LiBiSe2 (space group Fd-3m, cubic) by DFT (r2SCAN) -> net spin moment 0.0 μB/atom
LaAg16Ga8Al7Se32 (space group P-4, tetragonal) by HSEsol -> density 5.44 g/cm³, signed distance to the hull of all other phases (positive above) 27 meV atom⁻¹
GeAs2O7 (space group P21, monoclinic) by r²SCAN+rVV10 -> atomic volume 13 Å3/atom
Mg12Cd5Zn12GeSe30 (space group Cm), (100) surface by DFT (r2SCAN) -> surface energy per unit area 0.3 J/m²
ZrCo4Si2 (space group P42/mnm, tetragonal) by DFT (r2SCAN) -> atomic volume 13 Å3/atom
NaAgSnTe2 (space group Pnma, orthorhombic) by r²SCAN+rVV10 -> calculated E_gap 0.7 eV
Bi14SnTcAs8S12 (space group P3m1, trigonal) by DFT (r2SCAN) -> shear modulus μ 18 GPa, Young's modulus of elasticity 44 GPa
Cs2Mg2AlSbTe3 (space group Cm, monoclinic) by HSE06+D3 -> calculated minimum direct energy gap 2.47 eV, calculated band gap with SOC 2.27 eV, density 4.53 g/cm³, signed distance to the hull of all other phases (positive above) 57 meV atom⁻¹